Compound; Symmetry; System; Theory; Remark; Result
low-cristobalite SiO2(101) (single-silanol coverage: 4.9 nm⁻²); -; "band of the Si-O stretch of OH bonded to Si (mixed with the bend of OH bonded to Si; motion of the slab's own bonds; the lower in wavenumber of 2 such; 2 modes per cell) at the reacting site before the step O-MoOCl3* + H2O → O-MoOCl2(OH)* + HCl (earlier: MoOCl4 binds at O-H and loses Cl as HCl), 1.6 nm² per periodic cell"; r²SCAN+rVV10; "such values missed their lab check in r2SCAN+rVV10; less sure, as it couples to atoms that were held"; intensity-weighted band centre (harmonic) 888 cm^-1
bare amorphous-InGaZnO4 surface; -; band of the Ga-C stretch of CH3 bonded to Ga (one mode per cell) at the reacting site before the step AlMe2* → AlMe* + Me* (earlier: AlMe3 monomer dissociates at its bond to Me), 1.2 nm² per periodic cell; rev-vdW-DF2; "such values missed their lab check in r2SCAN+rVV10; one small patch, and a learned potential made the glass"; harmonic vibrational wavenumber ν̃ 564 cm^-1
Si(001)-2×1 with all other surface sites capped by H; -; "band of the Si-O stretch of OH bonded to Si (mixed with the bend of OH bonded to Si; motion of the slab's own bonds; the higher in wavenumber of 2 such; one mode per cell) at the reacting site after the step H2O(g) → OH* + H* (at the two atoms of one dimer (bare Si and bare Ge)), 2.4 nm² per periodic cell"; rev-vdW-DF2; the product may have lower forms; harmonic vibrational wavenumber ν̃ 851 cm^-1
clean (111) surface of rhodium; -; band of the Si-H stretch of SiH bonded to three Rh (one mode per cell) at the reacting site after the step SiH2Cl* → SiH2* + Cl* (earlier: SiH2Cl2 dissociates at its bond to Cl), 1.0 nm² per periodic cell; rev-vdW-DF2; "such values missed their lab check in r2SCAN+rVV10; the product may have lower forms"; harmonic vibrational wavenumber ν̃ 2086 cm^-1
clean (110) surface of tungsten; -; "band of the W-C stretch of CH bonded to two C and W (mixed with the skeletal bend at CH bonded to two C and two W; skeletal bend at CH bonded to two C and W; the lower in wavenumber of 2 such; one mode per cell) at the reacting site after the step aniline → NHPh* + H* (aniline dissociates at a bond to H), 1.1 nm² per periodic cell"; DFT (PBEsol); "such values missed their lab check in r2SCAN+rVV10; the product may have lower forms"; harmonic vibrational wavenumber ν̃ 479 cm^-1
β-Si3N4(0001) with 6.0 NH2 and 6.0 NH per nm²; -; band of the rock of NH2 bonded to Si (2 modes per cell) at the reacting site after the step N-H* + SiPh(OMe)3 → N-SiPh(OMe)2* + MeOH, 1.5 nm² cell; rev-vdW-DF2; "such values missed their lab check in r2SCAN+rVV10; the product may have lower forms"; intensity-weighted band centre (harmonic) 900 cm^-1
clean (0001) surface of ruthenium; -; "band of the in-plane vibration of H bonded to three Ru (the lower in wavenumber of 2 such; one mode per cell) at the reacting site before the step SiH3* → SiH2* + H* (earlier: SiH4 dissociates at its bond to H), 1.0 nm² per periodic cell"; r²SCAN+rVV10; "such values missed their lab check in r2SCAN+rVV10; other bonds also changed, which the equation doesn't show"; "harmonic vibrational wavenumber ν̃ 689 cm^-1; harmonic wavenumber with deuterium substituted for hydrogen 488 cm^-1"
Mo(110), with half a layer of O in threefold hollows (2×1); -; band of the symmetric Mo-O stretch of OH bonded to three Mo (one mode per cell) at the reacting site after the step H2O → OH* + H* (H2O dissociates at a bond to H), 1.1 nm² cell; r²SCAN+rVV10; "such values missed their lab check in r2SCAN+rVV10; the product may have lower forms"; "harmonic vibrational wavenumber ν̃ 497 cm^-1; harmonic wavenumber with deuterium substituted for hydrogen 494 cm^-1"
wurtzite GaN; P63mc; lithium–boron complex (Li_Ga–B_Ga), charge -2, C1 symmetry, local vibrational mode: the highest of 8 found about its light atoms, mainly a stretch of N-B; HSE06 at r²SCAN's lattice; further local modes may be missing; ω_harm 873 cm^-1
zincblende Si0.5Ge0.5; F-43m; phosphorus–boron complex (P_Ge–B_Ge), an ordered alloy, charge 0, Cs symmetry, local vibrational mode: the 2nd highest of 10; PBEsol at r²SCAN's lattice; -; harmonic frequency calculated in the 64-atom host supercell with one k-point 605 cm^-1
amorphous HfO2 with 6.7 OH per nm²; -; band of the O-H stretch of hydrogen-bonded OH bonded to two Hf (one mode per cell) at the reacting site before the step O-H* + HfCl4 → O-HfCl3* + HCl, 1.2 nm² cell; DFT (PBEsol); "such values missed their lab check in r2SCAN+rVV10; one small patch, and a learned potential made the glass"; harmonic vibrational wavenumber ν̃ 3331 cm^-1
clean (111) surface of aluminum; -; gain peak (mostly the C-C stretch of CH bonded to two C and Ru) in the infrared difference spectrum (after less before, reacting groups only, field normal to the surface, 20 cm-1 line width) of the step RuCp2 → Ru(C5H5)* + C5H5*, 1.1 nm² per periodic cell; r²SCAN+rVV10; "such values missed their lab check in r2SCAN+rVV10; the product may have lower forms"; harmonic vibrational wavenumber ν̃ 1122 cm^-1
4H-SiC; P63mc; B on Si's site next to Mg on Si's site, 4H polytype, charge 0, C1 symmetry, local vibrational mode: the 2nd highest of 3, in a phonon gap; RPBE at r²SCAN's lattice; "its lab check passed, but had no case like this; the ground state's spin is unsure"; ω_harm 694 cm^-1
hydroxylated bixbyite Y2O3(111) slab carrying 3.1 bridge-bonded OH per nm²; -; "gain peak (mostly the symmetric C-H stretch of CH3 bonded to Si; the lower in wavenumber of 2 such) in the infrared difference spectrum (after less before, reacting groups only, field normal to the surface, 20 cm-1 line width) of the step O-H* + SiMe3(NMe2) → O-SiMe3* + HNMe2, 1.9 nm² per periodic cell"; r²SCAN+rVV10; "such values missed their lab check in r2SCAN+rVV10; the product may have lower forms"; harmonic vibrational wavenumber ν̃ 2949 cm^-1
wurtzite ZnO; P63mc; Ag on Zn's site next to Al on Zn's site, charge 0, C1 symmetry, local vibrational mode: the 5th highest of 8, mostly of atoms other than the defect's Al, in a phonon gap; r2SCAN meta-GGA; its lab check passed, but had no case like this; "ω_harm 342 cm^-1; harmonic LVM frequency with one ¹⁶O located 1.75 Å from the defect Al replaced by ¹⁸O 336 cm^-1"
C; Fd-3m; S on C's site next to interstitial H, charge 0, Cs symmetry, local vibrational mode: the 2nd highest of 3, a bend or wag of H across its bond to S; r2SCAN meta-GGA; -; "ω_harm 2019 cm^-1; harmonic LVM frequency ω after D-for-H substitution at the defect 1476 cm^-1"
clean (111) surface of iridium; -; "band of the in-plane vibration of H bonded to three Ir (the lower in wavenumber of 2 such; one mode per cell) at the reacting site before the step F* + H* → HF (earlier: HF dissociates at a bond to H), 1.0 nm² per periodic cell"; r²SCAN+rVV10; such values missed their lab check in r2SCAN+rVV10; "harmonic vibrational wavenumber ν̃ 670 cm^-1; harmonic wavenumber with deuterium substituted for hydrogen 474 cm^-1"
bare bixbyite In2O3(111); -; band of the Hf-O stretch of O bonded to Hf and two In (one mode per cell) at the reacting site after the step HfCl4 → HfCl3* + Cl*, 1.8 nm² cell; DFT (PBEsol); "such values missed their lab check in r2SCAN+rVV10; the product may have lower forms"; harmonic vibrational wavenumber ν̃ 576 cm^-1
alpha-Al2O3; R-3c; C on Al's site next to C on O's site, charge 0, C1 symmetry, local vibrational mode: the 2nd highest of 3; HSE06 at r²SCAN's lattice; its lab check passed, but had no case like this; ω_harm 1154 cm^-1
ordered Hf0.5Zr0.5O2; Pc; silicon–nitrogen complex (Si_Hf–N_O), polar orthorhombic phase, Hf and Zr in alternate (001) planes, charge +2, at a 4-fold site of O, C1 symmetry, local vibrational mode: the highest of 4, mainly a stretch of O-N; RPBE at r²SCAN's lattice; its lab check passed, but had no case like this; ω_harm 1035 cm^-1
pristine (010) face of beta-Ga2O3; -; band of the symmetric N-C stretch of CH3 bonded to N (one mode per cell) at the reacting site after the step SiMe3(NMe2) → SiMe3* + NMe2*, 1.4 nm² per periodic cell; DFT (PBEsol); "such values missed their lab check in r2SCAN+rVV10; the product may have lower forms"; harmonic vibrational wavenumber ν̃ 911 cm^-1
MgO; Fm-3m; B on Mg's site next to Ga on Mg's site, charge +2, Cs symmetry, local vibrational mode: the 2nd highest of 4; RPBE at r²SCAN's lattice; its lab check passed, but had no case like this; ω_harm 1121 cm^-1